Calculated properties

| Compound | Symmetry | System | Method | Result |
|---|---|---|---|---|
| trigonal RbCsTeF6 | P3 | -1% biaxial strain in the (0001) plane | DFT-r2SCAN | total energy per atom referenced to zero strain 0.494 meV per atom; average of the two in-plane principal stresses (tension taken as positive) -0.424 GPa |
| tetragonal MoZrN | P4/nmm | +1% uniaxial strain along [110], other dimensions held | PET-OMat-S (machine-learned potential) | total energy per atom referenced to zero strain 1.886 meV per atom; uniaxial normal stress (compression negative) 4.340 GPa |
| cubic IrNaK2H6 | Fm-3m | +1.6% biaxial strain in the (110) plane | DFT-r2SCAN | total energy per atom referenced to zero strain 1.454 meV per atom; average of the two in-plane principal stresses (tension taken as positive) 1.095 GPa |
| InGa3N4 | R3m | +1.5% shear strain between [1-100] and [11-20] | GFN1-xTB (tight binding) | total energy per atom referenced to zero strain 0.477 meV per atom; shear stress 0.739 GPa |
| SiC | P3m1 | +3% uniaxial strain along [11-20], other dimensions held | DFT-PBEsol | total energy per atom referenced to zero strain 13.78 meV per atom; uniaxial normal stress (compression negative) 13.85 GPa |
| rhombohedral InBi3S6 | R3m | +4.5% biaxial strain in the (0001) plane | PET-MAD-S 1.6+D3(BJ) (machine-learned potential) | total energy per atom referenced to zero strain 30.73 meV per atom; average of the two in-plane principal stresses (tension taken as positive) 4.270 GPa |
| triclinic SeTe2 | P1 | +1% biaxial strain in the (001) plane | DFT (LDA) | total energy per atom referenced to zero strain 2.041 meV per atom; average of the two in-plane principal stresses (tension taken as positive) 1.089 GPa |
| rhombohedral Zn4S3Te | R3m | -1.5% uniaxial strain along [0001] | DFT (LDA) | total energy per atom referenced to zero strain 1.769 meV per atom; uniaxial normal stress (compression negative) -1.746 GPa |
| 4H-zinc monosulfide | P63mc | -0.8% uniaxial strain along [0001] | PET-OMAD-S (machine-learned potential) | total energy per atom referenced to zero strain 0.484 meV per atom; uniaxial normal stress (compression negative) -0.995 GPa |
| cubic beryllium telluride (BeTe) | F-43m | +1% uniaxial strain along [001] | GFN1-xTB (tight binding) | total energy per atom referenced to zero strain 0.711 meV per atom; uniaxial normal stress (compression negative) 1.079 GPa |
| triclinic Al2GaIn5O12 | P1 | +3% biaxial strain in the (100) plane | DFT-r2SCAN | total energy per atom referenced to zero strain 15.43 meV per atom; average of the two in-plane principal stresses (tension taken as positive) 6.824 GPa |
| rhombohedral Al2NP | R3m | -1.5% biaxial strain in the (0001) plane | DFT (LDA) | total energy per atom referenced to zero strain 4.527 meV per atom; average of the two in-plane principal stresses (tension taken as positive) -3.441 GPa |
| tetragonal AlAgSiS4 | I-4 | -0.5% biaxial strain in the (001) plane | r2SCAN+D4 | total energy per atom referenced to zero strain 0.123 meV per atom; average of the two in-plane principal stresses (tension taken as positive) -0.182 GPa |
| In2Ga2PSb3 | P3m1 | +1.6% uniaxial strain along [0001] | DFT-r2SCAN | total energy per atom referenced to zero strain 2.424 meV per atom; uniaxial normal stress (compression negative) 1.625 GPa |
| MgHg3SSe2Te | Cm | +1.2% biaxial strain in the (100) plane | DFT-PBEsol | total energy per atom referenced to zero strain 2.044 meV per atom; average of the two in-plane principal stresses (tension taken as positive) 0.955 GPa |
| rhombohedral Al2GaInN4 | R3m | -3.6% biaxial strain in the (0001) plane | DFT (LDA) | total energy per atom referenced to zero strain 41.96 meV per atom; average of the two in-plane principal stresses (tension taken as positive) -16.64 GPa |
| antifluorite dipotassium monosulfide | - | +3% uniaxial strain along [111] | DFT-PBEsol | total energy per atom referenced to zero strain 2.018 meV per atom; uniaxial normal stress (compression negative) 0.672 GPa |
| orthorhombic SnGe2N4 | Imma | +0.5% biaxial strain in the (010) plane | DFT-r2SCAN | total energy per atom referenced to zero strain 0.880 meV per atom; average of the two in-plane principal stresses (tension taken as positive) 2.546 GPa |
| monoclinic AlGa3NAs3 | Pm | -0.5% biaxial strain in the (001) plane | B3LYP | total energy per atom referenced to zero strain 0.506 meV per atom; average of the two in-plane principal stresses (tension taken as positive) -0.792 GPa |
| orthorhombic SiGe | Fmmm | -0.5% biaxial strain in the (001) plane | AM05 | total energy per atom referenced to zero strain 0.500 meV per atom; average of the two in-plane principal stresses (tension taken as positive) -0.707 GPa |
| monoclinic In6P4SbAs | Cm | +3% biaxial strain in the (010) plane, other dimensions held | SevenNet-0 (machine-learned potential) | total energy per atom referenced to zero strain 15.58 meV per atom; average of the two in-plane principal stresses (tension taken as positive) 2.714 GPa |
| cubic silver tetracyanoborate (AgBC4N4) | P-43m | -2% uniaxial strain along [001] | DFT-PBEsol | total energy per atom referenced to zero strain 0.172 meV per atom; uniaxial normal stress (compression negative) -0.148 GPa |
| Li6YLuAs4 | C2/m | +3% biaxial strain in the (100) plane, other dimensions held | DFT-r2SCAN | total energy per atom referenced to zero strain 14.51 meV per atom; average of the two in-plane principal stresses (tension taken as positive) 4.242 GPa |
| tetragonal TiSiC2 | P-4m2 | +2% uniaxial strain along [001] | DFT-PBEsol | total energy per atom referenced to zero strain 3.080 meV per atom; uniaxial normal stress (compression negative) 4.463 GPa |